Computed values

transition-state theory on rev-vdW-DF2//r2SCAN+rVV10 run on α-cristobalite SiO2(101) with 4.9 single silanols per nm², reaction O-ZrCl3* + H2O + H2O → O-ZrCl2(OH)* + HCl + H2O (co-reactant's ligand exchange; following O-H* + ZrCl4 → O-ZrCl3* + HCl; the grafted Zr is bonded to one O and one OH of the surface), 1.63 nm² cell (remark: r2SCAN+rVV10 missed its lab check on barriers; the products lie above the transition state) finished: common logarithm of the rate constant in s⁻¹ for the adsorbed reactant to cross the barrier at 100 °C = -0.5, common logarithm of the rate constant in s⁻¹ for the adsorbed reactant to cross the barrier at 200 °C = 2.5, common logarithm of the rate constant in s⁻¹ for the adsorbed reactant to cross the barrier at 300 °C = 4.6, common logarithm of the rate constant in s⁻¹ for the adsorbed reactant to cross the barrier at 400 °C = 6.0